{"formula": "low-density amorphous InGaZnO4 (5.24 g/cm³)", "case": "O atom (bonded to 1 In and 3 Zn; 3.60 Å from the defect) at an O vacancy (charge +2; the missing O was bonded to 2 In and 2 Zn; nearest metals Zn at 2.3 Å, Zn at 3.1 Å, In at 3.1 Å and In at 3.2 Å)", "xc": "HSE06 on r2SCAN geometries", "remark": "such values missed their lab check; a learned potential made the glass", "C_Q(¹⁷O) [MHz]": -4.95}